DFT results

With Boltzmann equation in r2SCAN+U, with W's mass set to 52, we obtain for inverse trirutile Cr2WO6 (P42/mnm) (temperature: 300, mass of: W, mass: 52.0) a mean phonon Γ/ω at 300 K (r2SCAN+U BTE, atomic mass of one species altered) of 0.86 %, a fraction of κL due to wave-like tunneling at 300 K from the r2SCAN+U Boltzmann transport equation with one element's atomic mass altered of 1.37 %, a τ_4ph⁻¹/τ_tot⁻¹ of heat-carrying modes (300 K, BTE, r²SCAN+U, modified mass for one element) of 2.6 % and a phonon mean free path at 50% cumulative lattice thermal conductivity at 300 K (BTE, r2SCAN+U, one element's mass changed) of 82.5 nm.
Calculations on SnWO4 (Pnna) with phonons at Γ and the response to a field (r2SCAN) yield an effective polar phonon frequency in energy units of 54 meV.